- a-InGaZnO (In:Ga:Zn = 3:2:1), O atom (bonded to 2 In and 2 Zn; 3.68 Å from the defect) at an O vacancy (charge +2; the missing O was bonded to 2 In, 1 Ga and 1 Zn; nearest metals Ga at 2.0 Å, In at 2.1 Å, Zn at 2.2 Å, In at 2.2 Å and In at 3.4 Å): HSE06 on r2SCAN geometries (remark: such values missed their lab check; a learned potential made the glass) oxygen-17 quadrupolar coupling C_Q -1.75 MHz
- the transition state of the gas-phase protolysis SnCl2 + HBr → SnBrCl + HCl, singlet path: ωB97X-D3(BJ) length of the breaking Sn–Cl bond 2.56 angstrom, Mayer bond order for the Sn-Cl bond being cleaved 0.61, length of the breaking H–Br bond 1.63 angstrom, Mayer bond order for the H-Br bond being cleaved 0.56, interatomic distance R(Sn-Br) of the incipient bond 2.78 angstrom, Mayer bond order between the bond-forming Sn and Br atoms 0.52
- the product complex of the gas-phase protolysis Hf(N(CH3)2)3Cp + N2H4 → Hf(N(CH3)2)2(NH2NH)Cp + HN(CH3)2, singlet: ωB97M-V//ωB97X-D3(BJ) (remark: not checked against measurements) enthalpy change from the free reactants at 298 K -64.8 kJ mol⁻¹
- scandium nitride (ScN) [Fm3̄m], cleavage along the (100) plane, cut between atomic planes 2.25 Å apart, with Sc and N outermost on both sides: r2SCAN+rVV10 on r2SCAN geometries (remark: not checked against measurements) ideal work of separation to form two surfaces relaxed with (1×1) periodicity 3.16 J/m², unrelaxed cleavage energy (total for both faces) 3.24 J/m², peak cohesive stress in unrelaxed cleavage, approximated by the stress at r2SCAN's peak-stress opening 23.4 GPa